When the band of the O-H stretch of OH bonded to Hf (the 3rd highest in wavenumber of 3 such; one mode per cell) at the reacting site before the step Hf-O-H* + ZnEt2 → Hf-O-ZnEt* + C2H6 (earlier: HfCl4 binds at O-H and loses Cl as HCl, then H2O replaces the grafted group's Cl with OH, releasing HCl (three times)) on hydroxylated α-cristobalite SiO2(101) (single silanols, 4.9 OH/nm²) (1.6 nm² per periodic cell) is calculated with rev-vdW-DF2 (remark: such values missed their lab check in r2SCAN+rVV10), the harmonic wavenumber is 3683 cm-1.
We ran r2SCAN+rVV10 on SF6 adsorbate on a bare m-HfO2(001) slab (molecular adsorbate, areal density 0.95 nm⁻²) (remark: the surface is metastable, as it has a lower form) and found that its shortest bond from adsorbate F to surface Hf is 2.46 Å and its largest change in S-F bond length on adsorption is 0.070 Å.